rMS-RPBEl run on Pt7Cu4 (P-1) (remark: doubtful: it includes the strain energy of another functional's geometry) finished: formation energy = -0.12 eV per atom
HSE12s run on (100) Ba8Ca surface (I4/mmm), 6.4 Å film finished: density of states within about 0.2 eV of the Fermi level = 1.929 states/eV per atom
r2SCAN run on (11-20) PtFeO2 surface (R-3m), 8.3 Å film finished: net magnetic moment = 1.18 μB per atom
r2SCAN run on LaAl3Ge2 (P6_3/mmc), Zn_Al (7-fold site), 1 in 18 finished: lattice constant a = 4.546 Å, lattice constant c = 13.41 Å, mean distance from the doped site to its 7 nearest neighbours = 2.723 Å, change in volume per atom = -0.410 %